Computed values

A Zn atom (bonded to 4 O at 1.98 to 2.10 Å) in amorphous InGaZnO4 (cooled at 3 K/ps) (defect-free, quenched sample 4) was studied in r2SCAN (remark: such values missed their lab check; a learned potential made the glass), where its ⁶⁷Zn quadrupole coupling constant (C_Q) equals -22.9 MHz and its ηQ equals 0.44.